1. CdZn3Se2Te2 (Pmm2), Cl substituting for Se (next to 4 Zn), 1 in 8: hybrid DFT (HSE06) ΔE_sub 1.40 eV
2. MgCd₃Hg₂Te₆ (No. 156), In on the Cd site (site 1 of 3), 1 out of 9: DFT (PBEsol) (remark: doubtful) ΔE_sub 0.65 eV
3. ordered In₀.₆Ga₀.₄P (No. 8), Cd on the In site (site 1 of 3), 1 out of 9: hybrid DFT (HSE06) (remark: doubtful: it includes the strain energy of another functional's geometry) ΔE_sub 1.45 eV
4. Au₇Bi (No. 225), Sn on the Bi site, 1 out of 4: DFT (r2SCAN) (remark: doubtful) ΔE_sub -0.69 eV
5. Pd₅SnSi (No. 123), Zn on the Si site, 1 out of 4: PET-OMat-S (machine-learned potential) ΔE_sub 1.51 eV
6. Ni3Sn-type Ti₃In, Bi on the Ti site, 1 out of 18: PET-OMAD-S (machine-learned potential) ΔE_sub 0.56 eV
7. spinel Mg₂SiO₄, Mo on the Mg site, 1 out of 16: SCAN (remark: doubtful: it includes the strain energy of another functional's geometry) ΔE_sub 5.32 eV
8. Nb₂Pd₉Bi (No. 123), Sc on the Nb site, 1 out of 4: PET-OMAD-S (machine-learned potential) ΔE_sub -2.47 eV
9. CdHgS2 (I-42d), Zn substituting for Cd, 1 in 8: r2SCAN+SOC (remark: doubtful: it includes the strain energy of another functional's geometry) ΔE_sub -0.26 eV
10. Mn₂Ta₂O₇ (No. 12), vanadium on the Ta site, 1 out of 6: DFT (PBEsol) (remark: not the ground state) ΔE_sub 1.04 eV
11. ZnCN₂ (No. 122), Ga on the Zn site, 1 out of 12: hybrid DFT (HSE06) ΔE_sub 1.96 eV
12. linzhiite (FeSi₂), Re on the Si site, 1 out of 16: hybrid DFT (HSE06) (remark: doubtful: it includes the strain energy of another functional's geometry) ΔE_sub 2.20 eV
13. GaAl3N3P (Cm), Mg substituting for Al (site 4 of 6), 1 in 18: DFT (r2SCAN) ΔE_sub 0.56 eV
14. Ti₄Pt₃NiGe₄ (No. 38), P on the Ge site (next to 4 Pt), 1 out of 8: DFT (r2SCAN) ΔE_sub 0.39 eV
15. CaSc₂Zn₉ (No. 12), Au on the Zn site (site 2 of 3), 1 out of 27: mBEEF (remark: doubtful: it includes the strain energy of another functional's geometry) ΔE_sub -0.70 eV
16. D019 Mn₃Ge, W on the Ge site, 1 out of 6: hybrid DFT (HSE06) (remark: doubtful: it includes the strain energy of another functional's geometry) ΔE_sub 3.04 eV
17. Ba₂SrPd₄Bi₃ (No. 21), Cd on the Bi site (5-fold site), 1 out of 9: PET-OMAD-S (machine-learned potential) ΔE_sub 0.66 eV
18. BaIr₂RhGa₄ (No. 166), Ni on the Ir site, 1 out of 8: DFT (PBEsol) ΔE_sub 0.24 eV
19. 6R-TaS₂, Se on the Ta site (site 2 of 2), 1 out of 8: vdW-DF-cx (remark: doubtful: it includes the strain energy of another functional's geometry) ΔE_sub 5.02 eV
20. rhombohedral BiFeO3 (R3c), Re substituting for Fe, 1 in 8: r2SCAN+rVV10 ΔE_sub 1.69 eV
21. ordered In₀.₅Ga₀.₁₂₅Al₀.₃₇₅Sb (No. 160), Cd on the In site (site 1 of 2), 1 out of 8: PET-MAD-S 1.6 (machine-learned potential) ΔE_sub 0.40 eV
22. Nb₆MnAl (No. 200), Co on the Mn site, 1 out of 4: DFT (r2SCAN) ΔE_sub -0.39 eV
23. GeSi₁₁ (No. 146), Sn on the Ge site, 1 out of 4: MACE-MPA-0 (machine-learned potential) ΔE_sub 0.50 eV
24. BaGaGe (No. 194), Ca on the Ba site (site 2 of 2), 1 out of 12: PET-MAD-S 1.6 (machine-learned potential) ΔE_sub 0.47 eV